Simulation summary

a (310)-oriented Ho2Tl3 surface (P4/m) was studied in r²SCAN, where its surface energy equals 0.8 J/m².
Within the study of adsorption in BEEF-vdW (on RPBE's structures), a (103)-oriented TmCu2Ge2 surface (I4/mmm) is found to have a spread of the adsorption energy of OH over BEEF-vdW's ensemble of 0.31 eV, a spread of the adsorption energy of Cl over BEEF-vdW's ensemble of 0.23 eV and a spread of the adsorption energy of Cl less that of OH over BEEF-vdW's ensemble of 0.09 eV.
Within r²SCAN+U+rVV10, a (13-2)-oriented Hf2WO6 surface (C2/m) is found to have a surface energy of 1.4 J/m².
a (212)-oriented TiZnGa2 surface (P4/mmm) was studied in r²SCAN, where its surface energy equals 1.4 J/m².
a (001)-oriented Hg3BeS4 surface (I-42m) was studied in r²SCAN (remark: on (001), next to Hg and S), where its barrier to splitting gaseous H2 in r2SCAN equals 1.139 eV, its energy of H2's fragments side by side in r2SCAN equals -0.04 eV and its transition-state energy for splitting H2 in r2SCAN equals 1.14 eV.
Within r²SCAN, a (11-3)-oriented Zr2V3Si4 surface (P2_1/c) is found to have a surface energy of 2.4 J/m².
The (100) face of tetra-auricupride (CuAu) was studied in r²SCAN+rVV10, where its surface energy equals 1.6 J/m².
Within r²SCAN, WMo (Cmmm) is found to have a magnetic moment of 0.0 μB per atom.
Within r²SCAN, GeSi7O16 (Immm) is found to have a magnetic moment of 0.0 μB per atom.
ZrHg2 (I4/mmm) was studied in r²SCAN, where its magnetic moment equals 0.0 μB per atom.
Within PBE0, Ba8Sr23MnO32 (Pmmm) is found to have a formation energy of -2.7 eV per atom.
Within r²SCAN, V_Sr^0 in Sr2PdSn6 (P-3m1) (under strontium-rich conditions) is found to have a formation energy of 2.2 eV.
Within DD-r²SCANH with spin-orbit coupling, SbPO4 (P2_1/m) is found to have a computed band gap of 6.7 eV.
Within r²SCAN, a (10-10)-oriented Zr5Pb3Te surface (P6_3/mcm) is found to have an adsorption energy of whole H2 in r2SCAN of -0.56 eV.
Bi3InO6 (Ia-3) was studied in r²SCAN+rVV10, where its volume equals 16 Å³ per atom.
In24WAs7Te24 (Cm) was studied in r²SCAN+rVV10, where its formation energy equals -0.3 eV per atom.
Li2Sn2S3 (C2/m) was studied in HSE06, where its computed least direct gap equals 1.06 eV.
In_Sn in Cd2SnSiAs4 (I-4) was studied in a hydrogen-like model (on r²SCAN+rVV10's band mass) (remark: a hydrogen-like estimate), where its defect's acceptor level, above the valence-band top equals 0.02 eV and its defect's deepest level, from the nearer band edge equals 0.02 eV.
Within r²SCAN, Y2CoMnO6 (P2_1/c) is found to have a formation energy of -2.9 eV per atom.
BaPdTeO6 (P312) was studied in HSE06 with spin-orbit coupling, where its excess of the least direct gap over the band gap by HSE06 with spin-orbit coupling equals 0.00 eV and its narrowing of HSE06's band gap by spin-orbit coupling equals 0.05 eV.
Al4GeC4 (P63mc) was studied in r²SCAN+rVV10, where its computed band gap equals 1.1 eV.
Within r²SCAN, La3B6C2N (C2/m) is found to have a density of 5.63 g/cm³, an energy above competing phases of 63 meV/atom, a cohesive energy of 6.42 eV/atom and a states at Fermi level of 0.23 per eV per atom.
Within r²SCAN+rVV10, CaIn2Se4 (Cccm) is found to have a static permittivity that screens a point charge of 13.7.
Within r²SCAN, Zr2CuAl5 (P4/mmm) is found to have a magnetic moment of 0.0 μB per atom.
HfMoN2 (P6_3/mmc) was studied in r²SCAN, where its density equals 11.61 g/cm³, its energy above competing phases equals 306 meV/atom, its cohesive energy equals 6.38 eV/atom and its states at Fermi level equals 0.27 per eV per atom.
Within r²SCAN, Pr2PtZn (Fm-3m) is found to have a bulk modulus of 77 GPa.
Within r²SCAN, L21 ScCo2Ge is found to have a largest atomic moment of 1.15 μB, a magnetisation of 0.00 T, a size of the spin polarisation at Fermi level of 0.00 % and a lead of parallel spins over the best other order of -31 meV per magnetic atom.
Within the study of doping limits (r²SCAN+rVV10, against HSE06's band edges), In3AsSe3 (Cm) is found to have a n-type doping limit below the conduction-band bottom of -0.267 eV.
Within RPBE, a (111)-oriented MgIn3 surface (Pm-3m) (remark: relaxed again to a volume 9% larger than its try's) is found to have an adsorption energy of H by RPBE of 0.48 eV, an adsorption energy of OH by RPBE of -0.43 eV and an adsorption energy of H less that of OH by RPBE of 0.90 eV.
Zr5Sn4 (P6_3/mcm) was studied in r²SCAN+rVV10, where its formation energy equals -0.7 eV per atom.
Within r²SCANh, Ba3Sr4O7 (Immm) is found to have a magnetic moment of 0.0 μB per atom.
Within r²SCAN+rVV10, Cu7Si (Fm-3m) is found to have a density of 8.63 g/cm³, an energy above competing phases of 11 meV/atom, a cohesive energy of 4.26 eV/atom and a states at Fermi level of 0.23 per eV per atom.